Calculated properties

We ran r²SCAN+U on MnSc2O4 (Fd-3m, cubic) and found that its volume is 12.3 Å³ per atom. We ran r²SCAN+rVV10 on Zr7Se2S12 (P-3) and found that its volume is 22.8 Å³ per atom. We ran r2SCAN meta-GGA on BiZnCl4 (P4/nnc, tetragonal) and found that its volume is 28.5 Å³ per atom. We ran HSE06 hybrid DFT on B25C6N25 (P1, triclinic) and found that its volume is 10.9 Å³ per atom.